First-principles data

| formula | space group | theory | result |
|---|---|---|---|
| Ca3Ni6Sn5 | Immm | DFT-r2SCAN | average volume per atom 18.7 Å³/atom |
| (NH₄)₂CrCl₅·H₂O | Pnma, No. 62 | DFT-HSE06 | max abs(m) in Cr atomic spheres 2.54 Bohr magnetons |